Simulation summary

At the r2SCAN+SOC level, the (1 1 0) surface plane of Ga2MoTi3 [P4/mmm] (4.5 Å film) shows a density of electronic states g(E) within roughly 0.2 eV on either side of the Fermi level of 1.262 states/eV per atom.
At the mBEEF level, the (11-20) surface plane of AgScTe2 [R3m] (8.4 Å film) shows an ionization potential of 5.65 eV.
According to HSE12, Sc3Ga4Ge2 [P-62m] has a calculated E_gap of 0.00 eV.
At the DFT-PBEsol level, indium at the zinc position (In_Zn) (site 4 of 5) in Mg3S5Se3Zn5 [Pm] (1 in 10) shows a substitutional energy of 1.59 eV.
According to DFT-HSE06, tin at the gallium position (Sn_Ga) in AlGaNiO4 [Imma] (1 in 4) (remark: not the ground state; doubtful: the moment doesn't fit the electron count, so bands are partly filled on this k-mesh) has a calculated largest energy gap near the Fermi level of 2.191 eV, a calculated energy gap between occupied and unoccupied states of 0.000 eV, a cell spin magnetic moment of 8 μB and a maximum site-projected spin moment of 1.720 μB.
According to DFT-HSE06, AlAsB5P5 [Pm] has a calculated largest energy gap near the Fermi level of 0.603 eV and a calculated energy gap between occupied and unoccupied states of 0.603 eV.
According to DFT-HSE06, the neutral tungsten vacancy (V_W) in GaNi6W [P4/mmm] (32-atom cell, from the pure elements) (remark: doubtful: it includes the strain energy of another functional's geometry) has an E_f of 0.28 eV.
At the DFT-PBEsol level, neutral antisite rhodium on the gold sublattice (Rh_Au) (5-fold site) in Au3La2RhZn4 [P-4m2] (30-atom cell, from the pure elements) shows an E_f of 0.13 eV.
According to DFT-HSE06, bismuth at the germanium position (Bi_Ge) in thortveitite-type Ge2O7Sc2 (1 in 6) has a substitutional energy of 4.70 eV.
According to DFT-PBEsol, F10In2TiZr [Cm] has a mass density of 3.332 g/cm^3, a mean NN distance of 2.016 Å, a lattice parameter a of 10.00 Å, a length of lattice vector b of 7.645 Å, a cell parameter along the c axis of 8.071 Å and a lattice parameter β (conventional cell) of 115.5 °.
At the rev-vdW-DF2 level, the (1 1 0) surface plane of Au4Mg3Zn [P4/mmm] (11.5 Å film) shows a WF of 4.55 eV.
According to DFT-PBEsol, Cu2SnTe3 [Cc] has a mean interatomic distance between tellurium and its 4 nearest neighbouring atoms of 2.637 Å.
At the DFT-r2SCAN level, the (1 1 0) surface plane of NPTi3 [Cmcm] (6.0 Å film) shows a mean NN distance of 2.082 Å, a film thickness (nucleus to nucleus) of 5.069 Å and a minimum interatomic distance of 1.946 Å.
According to DFT-HSE06, the (11-20) surface plane of CsRhSe2 [R3m] (7.8 Å film) has a calculated minimum direct energy gap of 1.338 eV.
According to DFT-PBEsol, La3Ir2PtSn3 [P-62m] has a bulk modulus of 114 GPa.
At the rVV10 level, O2W [Fm-3m] (remark: doubtful: it includes the strain energy of another functional's geometry) shows an enthalpy of formation of -1.60 eV per atom. In the lab, O2W (monoclinic, P21/c) shows a formation enthalpy of -589.5 kJ/mol (298 K).
According to DFT-HSE06, the (1 1 0) surface plane of In2STe [Pmn21] (9.4 Å film) (remark: doubtful) has a calculated E_gap of 1.34 eV.
According to DFT-HSE06, hafnium at the zirconium position (Hf_Zr) (site 1 of 2) in CuGaZr [P-6m2] (1 in 12) has a substitutional energy of 0.18 eV.
According to DFT-PBEsol, CCrTi [R3m] has an atomic volume of 11.0 Å3/atom.
At the MS1 level, Zn2Al3GaSe4S4 [P222] shows an electron effective mass of 0.27 m_e.
At the HSEsol level, AlGa2Ni3 [P-3m1] shows a density of electronic states g(E) within roughly 0.2 eV on either side of the Fermi level of 0.300 states/eV per atom.
According to HISS, CaCd2Cu9 [P4/mbm] has a density of electronic states g(E) within roughly 0.4 eV on either side of the Fermi level of 0.262 states/eV per atom.
According to SOGGA11, the neutral oxygen vacancy (Vac_O) (site 3 of 8) in HfO8Ti2V [Cm] (36-atom cell, from the pure elements) (remark: doubtful: it includes the strain energy of another functional's geometry) has an E_f of 4.17 eV.
According to DFT-r2SCAN, neutral interstitial hydrogen (H_i) in Ag2SrZn [R3m] (32-atom cell, from the pure elements) has an E_f of -0.29 eV.
At the DFT-PBEsol level, the (101) surface of Ti5Sb3 [I4/mcm] (9.6 Å film) shows an E_surf of 1.10 J m⁻².
At the DFT-r2SCAN level, Ta [Im-3m] shows a density of electronic states g(E) within roughly 0.2 eV on either side of the Fermi level of 1.276 states/eV per atom and an average vF of 6.140 10⁵ m/s.
According to DFT-r2SCAN, IrCu [C2/m] has a minimum interatomic distance of 2.530 Å.
At the HISS+SOC level, the (11-20) surface plane of Ga2In2PSb3 [P3m1] (8.7 Å film) shows a calculated minimum direct energy gap of 1.787 eV.
According to PET-MAD-S 1.6 (machine-learned potential), CTeY3 [Cmcm] has a lowest zone-centre optic mode frequency (negative when imaginary) of 81.29 1/cm.
At the DFT-HSE06 level, the (0 1 0) surface plane of CoTi [Pnma] (6.1 Å film) shows a density of electronic states g(E) within roughly 0.2 eV on either side of the Fermi level of 0.686 states/eV per atom.
According to DFT-PBEsol, Cu2HgS4Sn [Pmn21] has an enthalpy of formation of -0.34 eV per atom.
At the DFT-HSE06 level, As3GeLa2Pd4 [C222] shows a density of electronic states g(E) within roughly 0.4 eV on either side of the Fermi level of 0.330 states/eV per atom.